Computed values

With r2SCAN, we obtain for Sm2OSeF2 (P63/m, hexagonal) a percent change of axes for 1 percent of volume (a) of 0.38 and a percent change of axes for 1 percent of volume (c) of 0.24.